| crystal | space group | case | functional | result |
|---|---|---|---|---|
| LaTa2Fe3 | P4/mmm | spins ferromagnetic | PBEsol | D(E) averaged from about 0.4 eV below to about 0.4 eV above E$_{F}$ 0.897 states/eV per atom; largest atomic spin magnetic moment 0.012 μB |
| CoAgAl$_{6}$ | P-6m2, No. 187 | - | r2SCAN | V/N 15.6 Å^3/atom |
| Hf$_{2}$O$_{3}$ | C2/m, No. 12 | - | r²SCAN+D3(BJ) | computed E$_{gap}$ 0.00 eV |
| Hg2Be3Se3Te2 | Cm | +2% uniaxial strain along [010] | evGW0@r²SCAN | computed minimum direct band gap 1.719 eV |
| Pd$_{2}$Ga$_{3}$ | P6$_{3}$/mmc, No. 194 | - | r2SCAN | V/N 17.0 Å^3/atom |
| ordered Ge$_{0.5}$Sn$_{0.5}$S$_{0.25}$Te$_{0.625}$Se$_{0.125}$ | P2/m, No. 10 | +1.5% biaxial strain parallel to (001) | SOGGA | V/N 25.6 Å^3/atom |
| rhombohedral BaBiO$_{3}$ | - | uniaxial strain ε = -3% along [0001] | r2SCAN | strain energy per atom 6.698 meV atom⁻¹; axial stress under uniaxial loading (tensile positive) -4.135 GPa |
| VMoS$_{4}$ | C2/m, No. 12 | - | r²SCAN+D3(BJ) | ΔH$_{f}$ -1.06 eV/atom |
| Ti4RuFe3 | I4/mmm | I4/mmm order with 50% unlike pairs | PBEsol | D(E) averaged from about 0.4 eV below to about 0.4 eV above E$_{F}$ 0.469 states/eV per atom; energy relative to the P4/mmm ordering 1.328 meV atom⁻¹ |
| PtCo$_{5}$Al$_{6}$ | Cmmm, No. 65 | - | BEEF-vdW | computed E$_{gap}$ 0.00 eV |
| AsOF | P21 | started as P1 | rev-vdW-DF2 | V/N 16.5 Å^3/atom |
| MnCu$_{2}$B$_{4}$ | Immm, No. 71 | - | SCAN+rVV10 | D(E) averaged from about 0.2 eV below to about 0.2 eV above E$_{F}$ 0.244 states/eV per atom; spin polarisation near the Fermi level 18.12 %; largest atomic spin magnetic moment 2.704 μB |